Task: estimate the DFT (r2SCAN) result for trigonal ThCu2P2 (space group No. 164).
Answer: phosphorus 3p band centre (filled states only, valence band top at zero) -3.51 eV

Task: estimate the DFT (r2SCAN) result for tetragonal Mn2IrGa (space group No. 123).
Answer: 4p orbital population per Ga atom (occupied states) 2.6 and occupied Ga 4p band centre relative to E_F -4.14 eV

Q: What does r2SCAN+U+rVV10 give for monoclinic Na2CeMnCl8 (space group No. 10)?
A: The total magnetic moment per atom is 0.4 μ_B/atom.

Task: estimate the r2SCAN+rVV10 result for orthorhombic K4Sb3 (space group No. 63).
Answer: average Bader charge of K 0.75 e and average Bader charge of Sb -1.00 e

Q: What does DFT (r2SCAN) give for Sc2Mg2Ag2AuTl (space group P-4m2)?
A: The resistivity–mean free path product along the worst axis is 17.1 ×10⁻¹⁶ Ω m².

Q: What does r2SCAN+rVV10 give for tetragonal BaSr2SbN (space group No. 123)?
A: The formation enthalpy is -1.1 eV/atom.

Task: estimate the r2SCAN with spin–orbit coupling result for triclinic Al11O15N (space group No. 1).
Answer: band gap E_g including spin-orbit coupling (r2SCAN) 5.05 eV

Task: estimate the DFT (r2SCAN) result for tetragonal Co2NiPt9 (space group No. 123).
Answer: formation enthalpy -0.1 eV/atom

Q: What does DFT (r2SCAN) give for triclinic CuSnF6 (space group No. 2)?
A: The band gap pressure coefficient is -15.7 meV/GPa, the calculated slope of E_g versus the natural logarithm of volume is 0.36 eV, the calculated direct band gap deformation potential ∂E_g,dir/∂ln V is 0.37 eV, the logarithmic volume derivative of the magnetic moment is -0.06 and the bulk modulus is 23.1 GPa.

Task: estimate the DFT (r2SCAN) result for Li2Sc2PaSe6 (space group C2/m).
Answer: V/N 24 A^3/atom

Task: estimate the DFT (r2SCAN) result for hexagonal HfRhIr (space group No. 194).
Answer: Fermi-level DOS including spin-orbit effects 0.49 per eV per atom and cohesive energy per atom with spin-orbit coupling (SOC) 6.73 eV/atom

Task: estimate the DFT (r2SCAN) result for monoclinic YbZrSi2O7 (space group No. 5).
Answer: m_e* at 25° from the ab-plane normal 2.1 m_e, effective mass of electrons along the crystallographic b axis 2.6 m_e and electron effective mass along an axis tilted 5 degrees from [10−1] 3.4 m_e